| Compound | Space group | Method | Remark | Result |
|---|---|---|---|---|
| RbAgPtCl₆ | #149 | r2SCAN+rVV10 shifted to the HSE06 gap | - | real part of the refractive index at 589 nm with the electric field perpendicular to c 1.98; refractive index nc at 589 nm 1.88 |
| Zr₂WB₆ | #191 | DFT (r2SCAN) | - | bulk resistivity times mean free path along the axis where the product is largest 9.58 ×10⁻¹⁶ Ω m²; spin polarisation of the current -14 % |
| SrB6 | Pm-3m | DFT (r2SCAN) | - | interband ε2 at 3 eV 6.2; interband ε2 at 5 eV 7.4 |
| Zn₂SiF₈ | #12 | hybrid DFT (HSE06) | - | computed min. direct gap 7.85 eV; computed E_gap with SO coupling 7.23 eV |
| Ca3Cu4Zn4 | I-43m | DFT (r2SCAN) | metallic, and in good metals electrons carry most of the heat | electronic thermal conductivity κe at room temperature estimated using the Wiedemann-Franz law 30 W/(m K); B/G 2.42; longitudinal elastic wave velocity (vl) 4.52 km s⁻¹; transverse acoustic velocity 2.33 km s⁻¹; average speed of sound 2.61 km s⁻¹; T_Debye 292 K; minimum lattice contribution to the thermal conductivity 0.72 W/(m K) |
| LaY₂In₂ | #2 | DFT (r2SCAN) | - | g(EF) 0.57 per eV per atom |
| Mg₂PdAl | #194 | DFT (r2SCAN) | - | CIE 1976 lightness 83; colour parameter a* -3; b* (CIELAB color) 12; CIE 1976 a,b chroma 13 |
| Sr2Ti2Sb2OF2 | I4/mmm | DFT (r2SCAN) | With all its spins parallel, the crystal lies 31 meV per spin above this order in r2SCAN, which is far more than in the model. So its spins don't follow the model, and none of these values can be relied on | average spin moment per Ti atom including induced moments 0.67 μ_B |
| MgHf₂Cu₂ | #127 | DFT (r2SCAN) | - | CIE 1976 lightness 79; colour parameter a* 2; b* (CIELAB color) 2; CIE 1976 a,b chroma 3 |
| LaPd₂GeP | #107 | DFT (r2SCAN) | - | g(EF) 0.38 per eV per atom |
| Sc₆Rh₅Al | #71 | DFT (r2SCAN) | - | Vzz at the Al nucleus -0.20 ×10²¹ V/m²; ηQ(Al) 0.34; magnitude of the Al quadrupole coupling constant 0.710 MHz; highest ν_NQR(Al) 0.208 MHz |
| Hf₄AuC₂S | #187 | DFT (r2SCAN) | - | net spin moment 0.04 Bohr magnetons per atom |